hexagonal BaMnCO3F2 (P6_3/m), AFM stacking of FM (0001) layers
functional: hybrid DFT (HSE06)
net magnetic moment μ: 0.0 μB/atom

rhombohedral La2FeZnO6 (R-3)
functional: DFT (r2SCAN)
net magnetic moment μ: 0.4 μB/atom

orthorhombic Co6Fe3Al2In (Immm), ε_[100] = -1.5%, uniaxial
functional: DFT (PBEsol)
net magnetic moment μ: 1.2 μB/atom

HoTlSe2 (R-3m)
functional: DFT (r2SCAN)
net magnetic moment μ: 1.0 μB/atom

cubic TiCo (Pm-3m), -3.6% uniaxial deformation along [111], cell otherwise fixed
functional: PBEsol+SOC
remark: doubtful
net magnetic moment μ: 0.3 μB/atom

tetragonal LuFe2CoC (P4/mmm), in the unit cell of ScFe2CoC
functional: HLE17
remark: doubtful: the cells may be in different spin or electronic states, so their differences needn't come from the stated change
net magnetic moment μ: 0.5 μB/atom

cubic CoNi2O4 (Fd-3m), in the unit cell of CoFe2O4
functional: DFT (r2SCAN)
net magnetic moment μ: 0.7 μB/atom

MnFe3Ni12 (P4/mmm), +1% uniaxial strain along [110], other dimensions held
functional: DFT (PBEsol)
net magnetic moment μ: 1.2 μB/atom

monoclinic V2Zr2S5Se3 (Pm)
functional: rev-vdW-DF2
net magnetic moment μ: 0.2 μB/atom

monoclinic TaMnAu6 (C2/m)
functional: DFT (r2SCAN)
net magnetic moment μ: 0.6 μB/atom

tetragonal Fe5Pt4Ni (P4/mmm), ε_[001] = +0.75%, uniaxial
functional: hybrid DFT (HSE06)
net magnetic moment μ: 1.9 μB/atom

orthorhombic BaCaMnO4 (Fmm2)
functional: mBJ
net magnetic moment μ: 0.0 μB/atom

tetragonal FePt6Ni (P4/mmm), -2% (001) biaxial strain
functional: DFT (PBEsol)
net magnetic moment μ: 0.6 μB/atom

cubic C4H12Br4FeN (F-43m)
functional: rVV10
net magnetic moment μ: 0.2 μB/atom

trigonal MnAs2O6 (P-31m), parallel spins
functional: DFT (r2SCAN)
net magnetic moment μ: 0.6 μB/atom

perovskite KNiF3, +1.5% (001) biaxial strain
functional: TPSS
net magnetic moment μ: 0.0 μB/atom

CaCrF6 (Fm-3m)
functional: SCAN
net magnetic moment μ: 0.2 μB/atom

MnCuSi (Cm)
functional: DFT (PBEsol)
remark: doubtful
net magnetic moment μ: 0.6 μB/atom

Mn3NiS6 (R-3)
functional: DFT (r2SCAN)
remark: doubtful
net magnetic moment μ: 0.9 μB/atom

triclinic FeGe2F6 (P-1)
functional: r2SCAN+rVV10
net magnetic moment μ: 0.4 μB/atom

hexagonal Mn6Bi2P (P-62m)
functional: DFT-LDA
net magnetic moment μ: 1.9 μB/atom

CaYFe2O5 (P4/mmm), on the lattice of BaYFe2O5
functional: DFT (PBEsol)
net magnetic moment μ: 0.8 μB/atom

trigonal VSn2PtS8 (P-3m1)
functional: r2SCAN+rVV10
net magnetic moment μ: 0.1 μB/atom

monoclinic CrHfCN (P2_1/c)
functional: hybrid DFT (HSE06)
net magnetic moment μ: 0.7 μB/atom